Relaxed structures from a DFT study of these cases:
- MoCl5 adsorbed on a full inhibitor layer of butanethiol (bound by BuSH → C4H9S* + ½ H2; 6.5 per nm²) on bare NiAl(110)
- the reaction MoCl5 → MoCl4* + Cl* at a full inhibitor layer of butanethiol (bound by BuSH → C4H9S* + ½ H2; 6.5 per nm²) on bare NiAl(110)
- the reaction [C4H9S]* + MoCl5 → Cl* + [C4H9S]MoCl4 at a full inhibitor layer of butanethiol (bound by BuSH → C4H9S* + ½ H2; 6.5 per nm²) on bare NiAl(110)
- MoCl5 adsorbed on a full inhibitor layer of butanethiol (bound by BuSH → C4H9S* + ½ H2; 6.5 per nm²), less one molecule per cell, on bare NiAl(110)
- the reaction [C4H9S]* + MoCl5 → Cl* + [C4H9S]MoCl4 at a full inhibitor layer of butanethiol (bound by BuSH → C4H9S* + ½ H2; 6.5 per nm²), less one molecule per cell, on bare NiAl(110)
- the reaction MoCl5 → MoCl4* + Cl* at a full inhibitor layer of butanethiol (bound by BuSH → C4H9S* + ½ H2; 6.5 per nm²), less one molecule per cell, on bare NiAl(110)

They can include metastable forms and reference structures, such as a clean host or a free molecule. Learned potentials proposed many of the starting structures, and made any amorphous part.

A slab (Al32C20H45Ni32S5), relaxed in r2SCAN+rVV10 with the first 32 atoms held:
134
Lattice="11.4299 0 0 -5.7149 8.0822 0 0 0 27.5" pbc="T T F"
Al 1.429 0 6
Al 4.286 0 6
Al 7.144 0 6
Al 10.001 0 6
Ni 0 2.021 6
Ni 2.857 2.021 6
Ni 5.715 2.021 6
Ni 8.572 2.021 6
Al -1.429 4.041 6
Al 1.429 4.041 6
Al 4.286 4.041 6
Al 7.144 4.041 6
Ni -2.857 6.062 6
Ni 0 6.062 6
Ni 2.857 6.062 6
Ni 5.715 6.062 6
Ni 0 0 8.021
Ni 2.857 0 8.021
Ni 5.715 0 8.021
Ni 8.572 0 8.021
Al -1.429 2.021 8.021
Al 1.429 2.021 8.021
Al 4.286 2.021 8.021
Al 7.144 2.021 8.021
Ni -2.857 4.041 8.021
Ni 0 4.041 8.021
Ni 2.858 4.041 8.021
Ni 5.715 4.041 8.021
Al -4.286 6.062 8.021
Al -1.429 6.062 8.021
Al 1.429 6.062 8.021
Al 4.286 6.062 8.021
Al 4.259 0.005 10.006
Al 7.19 0.038 10.01
Al 9.992 0.03 9.986
Ni 2.803 2.021 10.05
Ni 5.738 2.02 10.018
Al 4.297 4.029 10.006
Al -1.396 4.085 10.046
Al 1.424 4.061 9.998
Ni 2.852 6.083 10.043
Ni 5.692 6.051 10.027
Al -4.296 8.081 10.012
Ni -0.011 2.045 10.12
Ni 8.597 2.091 10.128
Al 7.128 4.048 10.077
Ni -2.863 6.076 10.108
Ni 0.039 6.074 10.074
Ni 5.731 0.036 11.843
Ni 2.876 4.024 11.876
Ni 5.683 8.007 11.885
Ni 8.641 0.022 11.984
Al 4.282 1.999 11.983
Ni 0.156 4.023 12.042
Ni -2.796 4.09 11.979
Ni -2.896 8.055 11.991
Al 1.397 2.001 12.128
Al 7.123 1.998 12.147
Ni 5.588 4.041 12.084
Al 4.266 6.021 12.057
Al 7.086 6.033 12.085
Al -1.367 6.14 12.114
Al 1.485 6.2 12.119
Al -1.424 2.13 12.164
S 9.859 0.442 13.821
S 2.479 1.015 13.937
S -2.626 5.238 13.91
S 6.397 3.23 14.026
S 0.8 5.025 13.972
H 2.385 3.45 14.923
H 3.039 5.098 14.895
H 5.5 1.199 15.001
H 4.316 2.502 15.038
H -4.945 7.702 14.952
H -1.094 3.805 15.087
C 2.151 4.498 15.118
H 2.341 7.527 15.065
C 8.658 0.34 15.244
H 8.004 1.21 15.154
C 5.365 2.266 15.206
C 1.701 0.071 15.305
H 8.637 3.301 15.28
C -2.107 4.146 15.31
H -3.302 7.355 15.524
H 0.614 1.602 16.353
C 1.505 0.981 16.504
C 1.646 4.72 16.535
C 9.396 0.287 16.565
H 2.347 1.678 16.566
C 5.783 2.627 16.623
C -2.195 4.888 16.628
H -1.492 5.731 16.622
H 1.178 5.71 16.6
H 4.378 7.523 16.554
H 10.005 1.19 16.681
H 6.876 2.607 16.705
H 0.85 3.998 16.743
H -3.2 5.313 16.739
H 5.489 3.662 16.833
H 3.513 5.339 17.41
H 5.56 0.676 17.498
H 4.101 1.63 17.529
H 3.205 3.62 17.53
C 2.726 4.601 17.604
H 2.095 7.366 17.612
C 5.184 1.691 17.669
H -0.933 3.501 17.697
C 1.411 0.211 17.816
C 8.448 0.162 17.752
H 7.776 1.023 17.759
H 8.784 3.173 17.848
C -1.908 3.984 17.825
H -5.16 7.611 17.788
H -3.414 7.661 17.917
H 0.457 1.817 18.915
C 1.306 1.137 19.019
C 2.159 4.793 19.005
C 9.173 0.076 19.086
H 2.206 1.75 19.117
C 5.489 2.139 19.092
C -1.936 4.745 19.143
H -1.192 5.546 19.145
H 1.709 5.782 19.115
H 4.127 7.295 19.118
H 1.381 4.055 19.213
H 9.777 0.969 19.259
H 6.567 2.211 19.263
H 5.063 3.126 19.285
H -2.915 5.201 19.307
H 5.08 1.446 19.83
H 2.929 4.692 19.772
H 2.755 8.064 19.916
H 1.176 0.582 19.95
H -1.724 4.092 19.993

A slab (Al32C16ClH36Ni32S4), relaxed in r2SCAN+rVV10 with the first 32 atoms held:
121
Lattice="11.4299 0 0 -5.7149 8.0822 0 0 0 30" pbc="T T F"
Al 1.429 0 6
Al 4.286 0 6
Al 7.144 0 6
Al 10.001 0 6
Ni 0 2.021 6
Ni 2.857 2.021 6
Ni 5.715 2.021 6
Ni 8.572 2.021 6
Al -1.429 4.041 6
Al 1.429 4.041 6
Al 4.286 4.041 6
Al 7.144 4.041 6
Ni -2.857 6.062 6
Ni 0 6.062 6
Ni 2.857 6.062 6
Ni 5.715 6.062 6
Ni 0 0 8.021
Ni 2.857 0 8.021
Ni 5.715 0 8.021
Ni 8.572 0 8.021
Al -1.429 2.021 8.021
Al 1.429 2.021 8.021
Al 4.286 2.021 8.021
Al 7.144 2.021 8.021
Ni -2.857 4.041 8.021
Ni 0 4.041 8.021
Ni 2.858 4.041 8.021
Ni 5.715 4.041 8.021
Al -4.286 6.062 8.021
Al -1.429 6.062 8.021
Al 1.429 6.062 8.021
Al 4.286 6.062 8.021
Ni 0 2.037 10
Ni 2.872 2.008 10.028
Al -1.419 4.029 10.049
Al 4.268 4.016 10.014
Al 7.157 3.997 10.013
Ni 2.834 6.018 10.043
Al 1.444 8.044 10.03
Al -4.314 8.064 10.018
Al -1.437 8.063 9.979
Al 4.309 8.053 10.037
Ni 5.687 2.008 10.051
Ni 8.582 1.979 10.064
Al 1.415 4.027 10.058
Ni -2.849 6.021 10.081
Ni 5.763 6.016 10.07
Ni -0.032 6.053 10.122
Ni 5.683 4.075 11.911
Ni -2.841 8.06 11.864
Ni -0.098 8.063 11.894
Ni 8.636 0.028 12.017
Al 7.117 1.934 12.022
Al 1.422 1.994 11.993
Ni 2.872 4.034 12.028
Ni 8.59 4.011 11.977
Al 4.282 6.05 11.982
Ni -5.689 8.065 12.03
Al -1.387 1.965 12.056
Ni -0.026 3.981 12.085
Al 1.458 6.02 12.084
Al 4.258 1.936 12.181
Al -4.264 6.058 12.159
Al -1.473 6.073 12.231
S 7.033 3.584 13.645
S 1.777 7.524 13.847
S 3.533 3.236 14.02
S -0.39 4.965 14.057
Cl 6.377 6.988 14.161
H 2.01 1.38 14.45
H 3.56 6.103 14.703
C 2.259 2.309 14.975
H 1.365 2.938 15.012
H -1.367 2.98 15.035
H 6.077 1.888 15.072
H -2.41 4.401 15.241
C 2.724 6.632 15.164
C 6.797 2.685 15.266
C -1.382 4.041 15.3
H 7.767 2.232 15.486
H 2.026 5.887 15.56
H 9.599 0.237 15.815
H 5.369 4.051 16.08
C 3.203 7.576 16.249
H 3.717 1.416 16.259
C 2.79 1.992 16.36
C 6.333 3.618 16.363
H 7.031 4.456 16.469
H 8.063 0.041 16.665
H 1.551 0.265 16.685
H 0.266 3.954 16.681
C -0.781 4.278 16.676
H 3.055 2.924 16.876
H -0.768 5.353 16.888
H 4.804 6.325 16.946
C 1.792 1.201 17.199
H 0.853 1.764 17.263
C 3.913 6.809 17.361
H -1.663 2.489 17.48
H 5.494 2.051 17.578
C 6.203 2.878 17.693
H 3.256 6.002 17.709
C -1.548 3.54 17.769
H -2.56 3.951 17.836
H 7.165 2.421 17.952
H 10.709 0.396 18.222
H 3.243 0.324 18.547
C 4.301 7.696 18.536
C 2.325 0.915 18.596
H 4.764 4.22 18.6
C 5.745 3.794 18.82
H 9.138 0.102 18.967
H 6.441 4.628 18.952
H 2.561 1.843 19.125
H 0.134 3.183 19.09
C -0.864 3.628 19.126
H 1.603 0.361 19.199
H 4.785 7.12 19.328
H -0.75 4.669 19.439
H 5.676 3.26 19.769
H -1.434 3.106 19.896
